Computed values

At the GGA-PBEsol level, SrMgPt$_{4}$Sn$_{2}$ (#166) shows an atomic volume of 19.8 Å³ per atom.